Computed values

1. MgAl2GeO6 (R3): r²SCAN+D3(BJ)-ATM direction-averaged optical dielectric constant 3.277, direction-averaged n(0) 1.810, linear birefringence (e-ray index minus o-ray index) -0.022
2. D022 MoNi3 (I4/mmm): HSE06 bulk modulus B 258 GPa
3. Sc2Te (P63mc, #186): MACE-MPA-0 (machine-learned potential) elastic stiffness c44 28.17 GPa, Poisson's ratio from the Hill-averaged bulk and shear moduli 0.270, isotropic aggregate VP 4.128 km s⁻¹, S-wave velocity of the polycrystalline material 2.318 km s⁻¹, Debye temperature ΘD from the average sound velocity 258.4 K
4. NaLaBi2O6 (R3): r²SCAN computed min. direct gap 1.425 eV
5. TaNi (P4/nmm, #129), biaxial ε∥ = +0.75%, (001) plane: PBEsol atomic volume 14 Å³/atom
6. Ca2Ag3Au (R-3m), on the lattice of Ca2Pd3Au: PBEsol (remark: without LO-TO splitting) top zone-centre optical mode 262 cm^-1
7. ordered CoSi1.5Ge0.5 (Pn-3m, #224): PET-OMAD-S (machine-learned potential) atomic volume 13 Å³/atom
8. ordered Zn0.5Hg0.5O (R-3m, #166): HSE06 heat of formation -0.8 eV atom⁻¹
9. Mg4Pd2GaAl (P-6m2): SevenNet-l3i5 (machine-learned potential) (remark: without LO-TO splitting) top zone-centre optical mode 285 cm^-1
10. Ag2InGaS4 (I-4, #82): optB86b-vdW computed min. direct gap 0.681 eV
11. Ba3SrTa2S9 (P-3m1, #164): HSE06 electron effective mass 0.36 m_e
12. Ge4Si3C (Pm, #6), biaxial ε∥ = -1.2%, (100) plane: r²SCAN unit-cell parameter a 6.516 Å, unit cell dimension b 3.687 Å, c 6.446 Å, density ρ 4.386 g/cm³, average nearest-neighbour interatomic distance 2.181 Å, shortest Si–neighbor distance in the first coordination shell 1.989 Å
13. Ga4AsPSb2 (I-4), +1% uniaxial strain along [100]: B3LYP (remark: without LO-TO splitting) top zone-centre optical mode 319 cm^-1
14. Sr2Ca2Mg2P2BiSb (Cm, #8): OFR2 electron effective mass 0.33 m_e
15. KScTe2 (R-3m, #166): PBEsol heat of formation -1.3 eV atom⁻¹
16. ordered Ta0.5Nb0.5Mo (C2/m, #12): PBEsol electrical resistivity at 300 K 5 μΩ cm